Simulation summary

| Formula | Functional | Remark | 0 K thermochemical limit for the reaction [eV] |
|---|---|---|---|
| the gas-phase dissociative ionization e⁻ + SbHBr2 → SbBr2 + H⁺ + 2 e⁻ | CCSD(T)//ωB97X-D3(BJ) | not checked against measurements | 16.18 |
| dissociative ionization of gaseous SiCl3(OAc) into SiCl2(OAc) + Cl⁺ + 2 e⁻ by electron impact | r2SCAN-D4//ωB97X-D3(BJ) | not checked against measurements | 17.65 |